Q: What does PW91 give for CGeSi14 (space group P-4m2) (remark: doubtful: it includes the strain energy of another functional's geometry)?
A: The formation energy is 0.08 eV/atom.

Q: What does PET-OMat-S+D3(BJ) (machine-learned potential) give for AsBaMg2P (space group P4mm, No. 99)?
A: The elastic constant C11 is 81.78 GPa, the elastic constant C12 is 11.70 GPa, the elastic constant C13 is 31.23 GPa, the elastic constant C33 is 60.20 GPa and the elastic constant C44 is -17.92 GPa.